Calculated properties

With DFT (r2SCAN), we obtain for tetragonal Zn2SnGeP4 (1 1 0) (I-4) (ZnSnP2 termination above P, from the bulk band edges) a CBM depth below vacuum of 3.92 eV. With DFT (r2SCAN), we obtain for the (100) surface of Bi5Fe2O12 (C2/m) (ending in Bi over Bi and 2 O) an outward displacement of the outermost Bi atoms relative to the slab centre of -0.21 Å. Calculations on N on O's site in CaZr2TeO8 (Cmmm) (site 4j at 0 0.28 0.5) with DD-RSH-CAM yield a (+1/0) level relative to the valence band maximum of 2.18 eV, a (+1/0) level's depth below the conduction band minimum of 3.28 eV, a (0/-1) level relative to the valence band maximum of 3.61 eV and a (0/-1) level's depth below the conduction band minimum of 1.84 eV. With DFT (r2SCAN), we obtain for orthorhombic Eu2AuGe3 (0 1 0) (Fmmm) (a half layer of Eu termination above AuGe3) a mean in-plane tensile surface stress of -0.4 N/m. Calculations on monoclinic Ag2NiRhF8 (P2/m) with DFT (r2SCAN) yield a formation energy per atom of -1.69 eV per atom. Calculations on interstitial O in DyMoO4Cl (C2/m) with r2SCAN with HSE06 band edges yield an unpaired electron number in the q = +2 state of 0.00, an unpaired electron number in the q = +1 state of 1, an unpaired electron number in the q = 0 state of 0.00 and an unpaired electron number in the q = -2 state of 0.00. Calculations on a vacancy on the S sublattice (V_S) in monoclinic Ag2CdSiSe3S (Cm) with r2SCAN+rVV10 with HSE06 band edges yield a free-to-bound emission linewidth at 300 K (hole capture in charge state -1) of 0.27 eV. Calculations on interstitial Fe (Fe_i) in orthorhombic Si2(CN2)N2 (Aea2) with r2SCAN with HSE06 band edges yield a zero-phonon line for hole capture in charge state 0 of 3.09 eV, a lattice reorganization energy λ (h⁺ capture, initial q = 0) of 1.16 eV, an avg. phonon energy (h⁺ capture at q = 0) of 81 meV, a classical barrier ΔEb for non-radiative hole capture in the 0 charge state of 0.80 eV, a vertical emission energy for radiative hole capture by the 0 state of 1.93 eV and a free-to-bound emission linewidth at 300 K (hole capture in charge state 0) of 0.75 eV.